Calculated properties

Compound; Symmetry; System; Theory; Remark; Result
Sn4S2SeTe; R3m; -; PET-OMat-S (machine-learned potential); -; "second-order elastic constant C44 8.78 GPa; polycrystalline Poisson's ratio ν (Hill average) 0.374; polycrystalline longitudinal sound velocity 2.815 km s⁻¹; transverse wave speed c_T in a polycrystalline solid 1.265 km s⁻¹; elastic Debye temperature θ_D 140.3 K"
Ti4C2AsSe; P-6m2; -; MACE-MPA-0 (machine-learned potential); -; "second-order elastic constant C44 125.2 GPa; polycrystalline Poisson's ratio ν (Hill average) 0.237; polycrystalline longitudinal sound velocity 7.377 km s⁻¹; transverse wave speed c_T in a polycrystalline solid 4.333 km s⁻¹; elastic Debye temperature θ_D 602.8 K"
Pt5Ag3; R-3m; -; EAM (force field); -; "second-order elastic constant C44 54.14 GPa; polycrystalline Poisson's ratio ν (Hill average) 0.376; polycrystalline longitudinal sound velocity 4.214 km s⁻¹; transverse wave speed c_T in a polycrystalline solid 1.878 km s⁻¹; elastic Debye temperature θ_D 255.1 K"
TiIrCuIn; F-43m; -; DFT (r2SCAN); -; "second-order elastic constant C44 69.61 GPa; polycrystalline Poisson's ratio ν (Hill average) 0.404"
NbNi3Ge2; P6_3/mmc; -; PET-OMat-S (machine-learned potential); -; "second-order elastic constant C44 47.92 GPa; polycrystalline Poisson's ratio ν (Hill average) 0.348; polycrystalline longitudinal sound velocity 5.446 km s⁻¹; transverse wave speed c_T in a polycrystalline solid 2.629 km s⁻¹; elastic Debye temperature θ_D 372.3 K"
W8Re; I4/mmm; -; PET-OMat-S (machine-learned potential); -; "second-order elastic constant C44 146.7 GPa; polycrystalline Poisson's ratio ν (Hill average) 0.290; polycrystalline longitudinal sound velocity 5.066 km s⁻¹; transverse wave speed c_T in a polycrystalline solid 2.752 km s⁻¹; elastic Debye temperature θ_D 362.4 K"
MoRu4Al3; P4/mmm; -; PET-OMAD-S (machine-learned potential); -; "second-order elastic constant C44 111.3 GPa; polycrystalline Poisson's ratio ν (Hill average) 0.283; polycrystalline longitudinal sound velocity 6.522 km s⁻¹; transverse wave speed c_T in a polycrystalline solid 3.590 km s⁻¹; elastic Debye temperature θ_D 500.5 K"
BAl3P3As; P3m1; -; MACE-MPA-0 (machine-learned potential); -; "second-order elastic constant C44 30.95 GPa; polycrystalline Poisson's ratio ν (Hill average) 0.332; Vickers hardness predicted by an empirical model 4.988 GPa; polycrystalline longitudinal sound velocity 6.838 km s⁻¹; transverse wave speed c_T in a polycrystalline solid 3.427 km s⁻¹; elastic Debye temperature θ_D 427.7 K"
Fe2Rh4InGa; P4/mmm; -; SevenNet-l3i5 (machine-learned potential); -; "second-order elastic constant C44 63.46 GPa; polycrystalline Poisson's ratio ν (Hill average) 0.384; polycrystalline longitudinal sound velocity 4.831 km s⁻¹; transverse wave speed c_T in a polycrystalline solid 2.100 km s⁻¹; elastic Debye temperature θ_D 288.6 K"
La2NAs; P4/mmm; -; MACE-MPA-0 (machine-learned potential); -; "second-order elastic constant C44 38.65 GPa; polycrystalline Poisson's ratio ν (Hill average) 0.236; polycrystalline longitudinal sound velocity 4.758 km s⁻¹; transverse wave speed c_T in a polycrystalline solid 2.796 km s⁻¹; elastic Debye temperature θ_D 317.9 K"
CoMnF6; R-3; -; CHGNet 0.3.0 (machine-learned potential); -; "second-order elastic constant C44 37.21 GPa; polycrystalline Poisson's ratio ν (Hill average) 0.220; polycrystalline longitudinal sound velocity 4.088 km s⁻¹; transverse wave speed c_T in a polycrystalline solid 2.449 km s⁻¹; elastic Debye temperature θ_D 346.9 K"
Li2PbF6; R3; -; PET-MAD-S 1.6 (machine-learned potential); -; "second-order elastic constant C44 19.01 GPa; polycrystalline Poisson's ratio ν (Hill average) 0.243; polycrystalline longitudinal sound velocity 3.437 km s⁻¹; transverse wave speed c_T in a polycrystalline solid 2.003 km s⁻¹; elastic Debye temperature θ_D 285.9 K"
TiNi4Si5; P4/mmm; -; PET-OMat-S (machine-learned potential); -; "second-order elastic constant C44 16.09 GPa; polycrystalline Poisson's ratio ν (Hill average) 0.427; polycrystalline longitudinal sound velocity 5.719 km s⁻¹; transverse wave speed c_T in a polycrystalline solid 2.036 km s⁻¹; elastic Debye temperature θ_D 301.8 K"
V2Pd3; I4/mmm; -; PET-MAD-S 1.6 (machine-learned potential); -; "second-order elastic constant C44 91.77 GPa; polycrystalline Poisson's ratio ν (Hill average) 0.309; polycrystalline longitudinal sound velocity 5.430 km s⁻¹; transverse wave speed c_T in a polycrystalline solid 2.857 km s⁻¹; elastic Debye temperature θ_D 393.2 K"
La3Mg4Y; P4/mmm; at the lattice parameters of Sr3Mg4Y; SevenNet-l3i5 (machine-learned potential); -; "second-order elastic constant C44 13.66 GPa; polycrystalline Poisson's ratio ν (Hill average) 0.365"
CoCuP; F-43m; -; DFT (r2SCAN); -; "second-order elastic constant C44 71.21 GPa; polycrystalline Poisson's ratio ν (Hill average) 0.347; polycrystalline longitudinal sound velocity 6.136 km s⁻¹; transverse wave speed c_T in a polycrystalline solid 2.969 km s⁻¹; elastic Debye temperature θ_D 432.3 K"
BaZnIn6; P4/mmm; -; PET-MAD-S 1.6 (machine-learned potential); -; "second-order elastic constant C44 25.49 GPa; polycrystalline Poisson's ratio ν (Hill average) 0.293; polycrystalline longitudinal sound velocity 3.244 km s⁻¹; transverse wave speed c_T in a polycrystalline solid 1.757 km s⁻¹; elastic Debye temperature θ_D 193.3 K"
Ti2WMoCo8; P3m1; -; EAM (force field); -; "second-order elastic constant C44 49.87 GPa; polycrystalline Poisson's ratio ν (Hill average) 0.337; polycrystalline longitudinal sound velocity 5.352 km s⁻¹; transverse wave speed c_T in a polycrystalline solid 2.654 km s⁻¹; elastic Debye temperature θ_D 377.4 K"
MoRuSi; P-6m2; -; MACE-MPA-0 (machine-learned potential); -; "second-order elastic constant C44 50.45 GPa; polycrystalline Poisson's ratio ν (Hill average) 0.395; polycrystalline longitudinal sound velocity 6.910 km s⁻¹; transverse wave speed c_T in a polycrystalline solid 2.884 km s⁻¹; elastic Debye temperature θ_D 403.5 K"
CaRu2BPb2; P4/mmm; -; PET-OMAD-S (machine-learned potential); -; "second-order elastic constant C44 18.80 GPa; polycrystalline Poisson's ratio ν (Hill average) 0.313; polycrystalline longitudinal sound velocity 3.985 km s⁻¹; transverse wave speed c_T in a polycrystalline solid 2.078 km s⁻¹; elastic Debye temperature θ_D 258.5 K"
Y2CoTiO6; R-3; -; PET-OMat-S (machine-learned potential); -; "second-order elastic constant C44 50.17 GPa; polycrystalline Poisson's ratio ν (Hill average) 0.300; polycrystalline longitudinal sound velocity 6.001 km s⁻¹; transverse wave speed c_T in a polycrystalline solid 3.209 km s⁻¹; elastic Debye temperature θ_D 467.3 K"
PtAgIr6; P4/mmm; -; SevenNet-0 (machine-learned potential); -; "second-order elastic constant C44 97.11 GPa; polycrystalline Poisson's ratio ν (Hill average) 0.396; polycrystalline longitudinal sound velocity 4.487 km s⁻¹; transverse wave speed c_T in a polycrystalline solid 1.862 km s⁻¹; elastic Debye temperature θ_D 254.4 K"
SrCoCuZn; R3m; -; PET-OMat-S (machine-learned potential); doubtful: the cell is unstable against strain in DFT; "second-order elastic constant C44 12.24 GPa; polycrystalline Poisson's ratio ν (Hill average) 0.301; polycrystalline longitudinal sound velocity 3.945 km s⁻¹; transverse wave speed c_T in a polycrystalline solid 2.103 km s⁻¹; elastic Debye temperature θ_D 257.0 K"
Zn4Be3Se3Te4; R3m; -; PET-MAD-S 1.6 (machine-learned potential); -; "second-order elastic constant C44 28.45 GPa; polycrystalline Poisson's ratio ν (Hill average) 0.258; polycrystalline longitudinal sound velocity 4.334 km s⁻¹; transverse wave speed c_T in a polycrystalline solid 2.474 km s⁻¹; elastic Debye temperature θ_D 285.9 K"
Y4Au3Sb; I4/mmm; -; PET-MAD-S 1.6 (machine-learned potential); -; "second-order elastic constant C44 19.49 GPa; polycrystalline Poisson's ratio ν (Hill average) 0.362; polycrystalline longitudinal sound velocity 3.402 km s⁻¹; transverse wave speed c_T in a polycrystalline solid 1.583 km s⁻¹; elastic Debye temperature θ_D 183.8 K"
HfSiC2; P3m1; -; PET-OMat-S (machine-learned potential); -; "second-order elastic constant C44 12.41 GPa; polycrystalline Poisson's ratio ν (Hill average) 0.380"
HgCdZn5O7; R3m; -; MACE-MPA-0 (machine-learned potential); -; "second-order elastic constant C44 17.76 GPa; polycrystalline Poisson's ratio ν (Hill average) 0.385; polycrystalline longitudinal sound velocity 4.775 km s⁻¹; transverse wave speed c_T in a polycrystalline solid 2.068 km s⁻¹; elastic Debye temperature θ_D 290.2 K"
L10 MnAl; -; -; hybrid DFT (HSE06); doubtful; "second-order elastic constant C44 88.99 GPa; polycrystalline Poisson's ratio ν (Hill average) 0.150; polycrystalline longitudinal sound velocity 5.930 km s⁻¹; transverse wave speed c_T in a polycrystalline solid 3.805 km s⁻¹; elastic Debye temperature θ_D 502.0 K"
Ca4MgIn3; R-3m; -; PET-OMat-S (machine-learned potential); -; "second-order elastic constant C44 15.77 GPa; polycrystalline Poisson's ratio ν (Hill average) 0.258; polycrystalline longitudinal sound velocity 3.856 km s⁻¹; transverse wave speed c_T in a polycrystalline solid 2.201 km s⁻¹; elastic Debye temperature θ_D 236.8 K"
CrPt4RhP; P4/mmm; -; PET-OMat-S (machine-learned potential); -; "second-order elastic constant C44 69.29 GPa; polycrystalline Poisson's ratio ν (Hill average) 0.329; polycrystalline longitudinal sound velocity 4.376 km s⁻¹; transverse wave speed c_T in a polycrystalline solid 2.211 km s⁻¹; elastic Debye temperature θ_D 299.0 K"
Cd2HgSe3; P3m1; at the lattice parameters of Cd2HgS3; Stillinger-Weber (force field); -; "second-order elastic constant C44 26.11 GPa; polycrystalline Poisson's ratio ν (Hill average) 0.323; polycrystalline longitudinal sound velocity 3.876 km s⁻¹; transverse wave speed c_T in a polycrystalline solid 1.982 km s⁻¹; elastic Debye temperature θ_D 226.2 K"
Ag12NiIn3; P4/mmm; -; SevenNet-l3i5 (machine-learned potential); -; "second-order elastic constant C44 12.90 GPa; polycrystalline Poisson's ratio ν (Hill average) 0.428; polycrystalline longitudinal sound velocity 3.307 km s⁻¹; transverse wave speed c_T in a polycrystalline solid 1.171 km s⁻¹; elastic Debye temperature θ_D 150.2 K"